Calculated properties

compound	theory	minimum bond length from adsorbed-species carbon to surface ruthenium [Å]	minimum bond length from adsorbed-species nitrogen to surface ruthenium [Å]	C-H bond length of the adsorbed species [Å]	C-N bond length of the adsorbed species [Å]	N-H bond length of the adsorbed species [Å]
CHNH on Ru(0001)	rev-vdW-DF2	2.02	2.08	1.10	1.37	1.03